Simulation summary

1. gaseous PtMe2(PMe3), name: dimethyl(trimethylphosphine)platinum: binary-encounter-Bethe (BEB) theory on Hartree-Fock orbitals with an ωB97M-V threshold (remark: not checked against measurements) total electron-impact ionization cross section at 8 eV 0.0766 Å², total electron-impact ionization cross section at 10 eV 0.648 Å², total electron-impact ionization cross section at 12 eV 1.80 Å², total electron-impact ionization cross section at 15 eV 4.25 Å², total electron-impact ionization cross section at 20 eV 9.82 Å², total electron-impact ionization cross section at 30 eV 17.7 Å²
2. gaseous GeH2(NMe2), name: (dimethylamido)dihydridogermanium: binary-encounter-Bethe (BEB) theory on G0W0 levels//ωB97X-D3(BJ) (remark: not checked against measurements) total electron-impact ionization cross section at 8 eV 0.0843 Å², total electron-impact ionization cross section at 10 eV 0.508 Å², total electron-impact ionization cross section at 12 eV 1.11 Å², total electron-impact ionization cross section at 15 eV 2.58 Å², total electron-impact ionization cross section at 20 eV 5.58 Å², total electron-impact ionization cross section at 30 eV 9.75 Å²
3. gaseous SbH(NEtMe)2, name: bis(ethylmethylamido)hydridoantimony: binary-encounter-Bethe (BEB) theory on G0W0 levels//ωB97X-D3(BJ) (remark: not checked against measurements) total electron-impact ionization cross section at 8 eV 0.0310 Å², total electron-impact ionization cross section at 10 eV 0.755 Å², total electron-impact ionization cross section at 12 eV 1.94 Å², total electron-impact ionization cross section at 15 eV 4.92 Å², total electron-impact ionization cross section at 20 eV 11.3 Å², total electron-impact ionization cross section at 30 eV 20.4 Å²
4. gaseous BMe(NH2), name: amido(methyl)boron: binary-encounter-Bethe (BEB) theory on G0W0 levels//ωB97X-D3(BJ) (remark: not checked against measurements) total electron-impact ionization cross section at 8 eV 0.0569 Å², total electron-impact ionization cross section at 10 eV 0.355 Å², total electron-impact ionization cross section at 12 eV 0.683 Å², total electron-impact ionization cross section at 15 eV 1.50 Å², total electron-impact ionization cross section at 20 eV 3.27 Å², total electron-impact ionization cross section at 30 eV 5.83 Å²
5. gaseous RuCl(CO)4, name: tetracarbonylchlororuthenium: binary-encounter-Bethe (BEB) theory on G0W0 levels//ωB97X-D3(BJ) (remark: not checked against measurements) total electron-impact ionization cross section at 8 eV 0.0118 Å², total electron-impact ionization cross section at 10 eV 0.258 Å², total electron-impact ionization cross section at 12 eV 1.21 Å², total electron-impact ionization cross section at 15 eV 3.12 Å², total electron-impact ionization cross section at 20 eV 6.79 Å², total electron-impact ionization cross section at 30 eV 13.2 Å²
6. gaseous Mo(NCMe), name: (acetonitrile)molybdenum: binary-encounter-Bethe (BEB) theory on G0W0 levels//ωB97X-D3(BJ) (remark: not checked against measurements) total electron-impact ionization cross section at 8 eV 0.256 Å², total electron-impact ionization cross section at 10 eV 1.45 Å², total electron-impact ionization cross section at 12 eV 2.65 Å², total electron-impact ionization cross section at 15 eV 4.63 Å², total electron-impact ionization cross section at 20 eV 7.78 Å², total electron-impact ionization cross section at 30 eV 11.6 Å²